| Formula | System | Method | Remark | Result |
|---|---|---|---|---|
| thermal atomic layer deposition of Mo on Mo(110) from MoF6 and Si2H6, with MoF6 dosed first | doses: 10 Pa for 2 s then 100 Pa for 10 s, with 5 s purges | a mean-field microkinetic model on optB88-vdW//rev-vdW-DF2 (worse than guessing on published processes) | this model missed its lab check; some by-products' volatility is assumed; self-limited growth | net number of Mo atoms deposited per unit area per cycle at 100 °C 6.3 atoms/nm²; net number of Mo atoms deposited per unit area per cycle at 200 °C 6.9 atoms/nm²; net number of Mo atoms deposited per unit area per cycle at 300 °C 10 atoms/nm²; net number of Mo atoms deposited per unit area per cycle at 400 °C 11 atoms/nm² |
| thermal ALD of MoSi2 on Si-terminated tetragonal MoSi2(112) from Mo(C6H6)2, then SiCl4, then H2 | doses: 10 Pa for 2 s then 100 Pa for 10 s then 100 Pa for 10 s, with 5 s purges | a mean-field microkinetic model on optB88-vdW//rev-vdW-DF2 (worse than guessing on published processes) | this model missed its lab check; the model has no sink for the precursor's carbon, so any that stays limits growth; no growth of MoSi2, with solid SiC favoured; that may be false, as this functional puts deposition too far uphill; the lack of growth may be false, as a ligand can't leave in the model | net number of Mo atoms deposited per unit area per cycle at 200 °C 0.00 atoms/nm²; net number of Si atoms deposited per unit area per cycle at 200 °C 0.00 atoms/nm² |